compound & space group & system & functional & remark & result \\
\hline
Be2Zn3CdSe2S2Te2 & P1 & - & PBEsol & - & highest zone-centre vibration of the computed cell 492.7 cm⁻¹; energy of mixing from Be2Zn3CdSe4Te2 and Be2Zn3CdS4Te2 in the P1 structure 11.45 meV/atom \\
orthorhombic ordered MgNi$_2$As$_{1.5}$P$_{0.5}$ & Amm2 & - & PET-OMat-S (machine-learned potential) & - & highest zone-centre vibration of the computed cell 385.2 cm⁻¹ \\
orthorhombic Cd$_3$Se$_2$S & Cmc2$_1$ & - & r²SCAN & - & highest zone-centre vibration of the computed cell 272.9 cm⁻¹; energy of mixing from CdS and CdSe in the P63mc structure 1.909 meV/atom \\
monoclinic ordered Ba$_{0.5}$Ca$_{0.5}$AuP & C2/m & - & PET-OMAD-S (machine-learned potential) & - & highest zone-centre vibration of the computed cell 302.8 cm⁻¹ \\
monoclinic WHg$_2$O$_4$ & C2/c & - & MACE-MPA-0+D3(BJ) (machine-learned potential) & - & highest zone-centre vibration of the computed cell 836.5 cm⁻¹ \\
monoclinic InBiSe$_3$ & P2$_1$/m & - & HSE06 & - & highest zone-centre vibration of the computed cell 201.5 cm⁻¹ \\
monoclinic MgAs$_2$P$_2$ & P2$_1$/c & - & HSE06 & - & highest zone-centre vibration of the computed cell 441.5 cm⁻¹; energy of mixing from MgP4 and MgAs4 in the P21/c structure 34.67 meV/atom \\
tetragonal ordered K$_{0.5}$Rb$_{0.5}$MgSb & P4mm & - & PBEsol & - & highest zone-centre vibration of the computed cell 266.4 cm⁻¹ \\
HfV3O8 & Immm & - & SevenNet-0 (machine-learned potential) & - & highest zone-centre vibration of the computed cell 713.7 cm⁻¹ \\
Mg3BeH4F4 & C2 & - & PET-MAD-S 1.6 (machine-learned potential) & - & highest zone-centre vibration of the computed cell 1844 cm⁻¹ \\
KNa2Au3SbAs & R3m & - & HSE06 & - & highest zone-centre vibration of the computed cell 224.1 cm⁻¹; energy of mixing from KNa2Au3As2 and KNa2Au3Sb2 in the R-3m structure 3.620 meV/atom \\
Fr2NbSeI5 & I4mm & - & r²SCAN & - & highest zone-centre vibration of the computed cell 343.6 cm⁻¹ \\
hexagonal NiCN$_2$ & P-6m2 & at 16 GPa & r²SCAN & - & highest zone-centre vibration of the computed cell 2269 cm⁻¹; largest spin moment on one atom 1.469 μB \\
monoclinic ordered Al$_{1.5}$In$_{0.5}$S$_3$ & Cm & - & PBEsol & - & highest zone-centre vibration of the computed cell 514.3 cm⁻¹; energy of mixing from In2S3 and Al2S3 in the I41md structure -1.638 meV/atom \\
MnAl2 & P6/mmm & - & PET-OMat-S (machine-learned potential) & not the ground state & highest zone-centre vibration of the computed cell 438.7 cm⁻¹ \\
CdHg2ZnSTe3 & Amm2 & - & r²SCAN & - & highest zone-centre vibration of the computed cell 216.7 cm⁻¹; energy of mixing from Cd3ZnSTe3 and Hg3ZnSTe3 in the Amm2 structure 10.23 meV/atom \\
orthorhombic Sn$_2$Si$_2$CGe$_3$ & Amm2 & - & r²SCAN & - & highest zone-centre vibration of the computed cell 542.6 cm⁻¹ \\
tetragonal NiMgO$_2$ & P4/mmm & - & HSE06 & - & highest zone-centre vibration of the computed cell 590.6 cm⁻¹; largest spin moment on one atom 1.758 μB \\
cubic VZn$_2$O$_4$ & Fd-3m & - & PET-OMat-S (machine-learned potential) & - & highest zone-centre vibration of the computed cell 712.4 cm⁻¹ \\
orthorhombic MgSbAs & I2$_1$2$_1$2$_1$ & - & HSE06 & - & highest zone-centre vibration of the computed cell 272.6 cm⁻¹; energy of mixing from MgAs2 and MgSb2 in the I4122 structure 0.965 meV/atom \\
Te2SbAsI2 & Pm & - & SevenNet-l3i5+D3(BJ) (machine-learned potential) & - & highest zone-centre vibration of the computed cell 189.0 cm⁻¹; energy of mixing from TeAsI and TeSbI in the P21/m structure 8.385 meV/atom \\
MgPb2As2 & C2/m & - & MACE-MPA-0 (machine-learned potential) & - & highest zone-centre vibration of the computed cell 179.2 cm⁻¹ \\
LiAgIn2Se2S2 & C2 & - & AM05 & - & highest zone-centre vibration of the computed cell 371.7 cm⁻¹; energy of mixing from LiAgIn2S4 and LiAgIn2Se4 in the I-4 structure 1.238 meV/atom \\
tetragonal AlN & P4$_2$/mnm & - & PBEsol & - & highest zone-centre vibration of the computed cell 806.1 cm⁻¹ \\
orthorhombic PbCs$_2$ClI$_3$Br$_2$ & Fmm2 & - & PBEsol & - & highest zone-centre vibration of the computed cell 224.7 cm⁻¹ \\
tetragonal ordered Mo$_{0.5}$W$_{0.5}$O$_2$ & P4/mmm & - & SevenNet-l3i5 (machine-learned potential) & - & highest zone-centre vibration of the computed cell 540.8 cm⁻¹ \\
CdSiS3 & R-3 & - & r²SCAN & - & highest zone-centre vibration of the computed cell 448.7 cm⁻¹ \\
triclinic ordered Hf$_{0.5}$Zr$_{1.5}$Sb & P1 & - & PBEsol & doubtful: differences from other cells or methods may come from unequal k-meshes, smearings or other settings & highest zone-centre vibration of the computed cell 264.1 cm⁻¹ \\
hexagonal LuLaO$_3$ & P-6m2 & - & r2SCAN+D3(BJ) & - & highest zone-centre vibration of the computed cell 638.2 cm⁻¹ \\
monoclinic ordered In$_{0.25}$Ga$_{0.25}$Al$_{0.5}$P$_{0.5}$Sb$_{0.5}$ & P2 & - & HSE06 & - & highest zone-centre vibration of the computed cell 382.0 cm⁻¹; energy of mixing from InAlPSb and GaAlPSb in the P2221 structure 6.463 meV/atom \\
cubic ordered Mg$_{0.25}$Cd$_{0.75}$Te & P-43m & - & r²SCAN & - & highest zone-centre vibration of the computed cell 244.3 cm⁻¹; energy of mixing from CdTe and MgTe in the F-43m structure 1.794 meV/atom \\
NaGaTe2 & I-42d & - & r²SCAN & - & highest zone-centre vibration of the computed cell 211.8 cm⁻¹ \\